| Compound | Case | Theory | Remark | Result |
|---|---|---|---|---|
| clean Al(111) surface | C atom (bonded to O and Co; one of 2 alike) of intact adsorbed CoCp(CO)2, coverage = 0.91/nm2 | r2SCAN+rVV10 | partly dissociated, with a bond stretched by over 18% | bond length C-O 1.16 Å; bond length C-Co 1.74 Å; height above the adsorbate-free surface's top heavy atom 2.7 Å |
| amorphous Ga-Zn-O with Ga:Zn = 1:2 | O atom (bonded to 4 Zn; 3.21 Å from the defect) at an O vacancy holding two H (charge +2; as one H on metal and a hydroxyl; the missing O was bonded to 1 Ga and 3 Zn; nearest metals Zn at 1.7 Å, Zn at 2.0 Å, Zn at 2.9 Å, Ga at 3.0 Å and Zn at 3.1 Å) | HSE06 on r2SCAN geometries | such values missed their lab check; a learned potential made the glass; includes a lasting rearrangement of the glass | quadrupole coupling C_Q of ¹⁷O 2.93 MHz |
| zircon-type HfSiO4 | Al dopant on a Si site next to a Ti dopant on a Hf site (Al(Si)–Ti(Hf)), q = +2, S = 3/2, approximately C1 symmetry | r2SCAN on HSE06 geometries | - | net spin on all the Al atoms -0.01 electrons; net spin on all the Hf atoms -0.04 electrons; net spin on all the O atoms 3.11 electrons; net spin on all the Si atoms -0.02 electrons; net spin on all the Ti atoms -0.04 electrons |
| AlN | Ga dopant on an Al site next to a vacant N site (Ga(Al)–Va(N)), charge 0, spin 1/2, about C1 symmetry, nucleus: Ga with 3 N at 1.97 to 2.00 Å, part of the defect and with the most spin | PBEsol on HSE06 geometries | - | net spin on the atom (in its Voronoi cell) 0.244 electrons |
| a-In2O3 | O atom (of a hydroxyl; neighbours In at 2.21 Å (which has 6 O), In at 2.24 Å (6 O), In at 2.25 Å (6 O); H at 0.969 Å; 0.97 Å from the defect) at two interstitial H from a split H2 (charge 0; as one H on metal and a hydroxyl; the metals nearest to either H are In at 1.7 Å, In at 2.7 Å, In at 2.8 Å, In at 2.9 Å and In at 3.2 Å) | HSE06 on r2SCAN geometries | such values missed their lab check; a learned potential made the glass; includes a lasting rearrangement of the glass | quadrupole coupling C_Q of ¹⁷O -5.97 MHz; field-gradient asymmetry η 0.10 |
| gaseous Pt(CO)2(NMe3) | name: dicarbonyl(trimethylamine)platinum | binary-encounter-Bethe (BEB) theory on Hartree-Fock orbitals with an ωB97M-V threshold | not checked against measurements | total electron-impact ionization cross section at 8 eV 0.000990 Å²; total electron-impact ionization cross section at 10 eV 0.433 Å²; total electron-impact ionization cross section at 12 eV 1.34 Å²; total electron-impact ionization cross section at 15 eV 2.96 Å²; total electron-impact ionization cross section at 20 eV 6.85 Å²; total electron-impact ionization cross section at 30 eV 13.6 Å² |
| bare (10-10) face of GaN | C atom (in C2H5Al; bonded to 2 H, C and Al) of reacted AlEt3 (split into C2H5Al (on Ga and N) and 2 × C2H5 (on Ga)), coverage = 1.01/nm2 | PBEsol ΔSCF on r2SCAN+rVV10 geometries | not checked against measurements; other products may be lower | core-level C 1s binding-energy shift (relative to C bonded to 2 H, C and Al in gaseous AlEt3) -0.11 eV |
| β-Si3N4(0001) with 6.0 NH2 and 6.0 NH per nm² | band of the Si-N stretch of NH2 bonded to Si (mixed with the motion of the slab's own bonds; 4 modes per cell) at the reacting site after the step Mo(CO)6 → Mo(CO)5* + CO, 1.5 nm² cell | rev-vdW-DF2 | the product may have lower forms | mean length of the stretching bonds 1.738 Å |